Simulation summary

crystal  symmetry  system  theory  remark  dissociative chemisorption energy of H2O with fragments on neighbouring sites at the r²SCAN level [eV]
eta-Mn3N2(001) surface  -  -  r2SCAN  on (001), O next to Mn, H to N  -0.07
ScTi9N9  P-1  (-121) surface  r2SCAN  on (−121), O next to Sc, H to N  -0.68
Mn3CoB4(101) surface  Pm, No. 6  -  r2SCAN  on the Co side of (101), next to Co and Mn  -2.37
HfNbNi6(010) surface  Pmm2, No. 25  -  r2SCAN  on the HfNi3 side of (010), O next to Hf, H to Ni  -2.15
PdBe3(112) surface  I4/mmm, No. 139  -  r2SCAN  on (112), O next to Be, H to Be and Pd  -2.35
Ni2PtB  Pnma  (010) surface  r2SCAN  on (010), next to Ni  -1.21
D019 MoIr3(0001) surface  -  -  r2SCAN  on (0001), O next to Mo, H to Ir  -1.03
FeAl(101) surface  P4/mmm, No. 123  -  r2SCAN  on (101), O next to Al, H to Fe  -1.22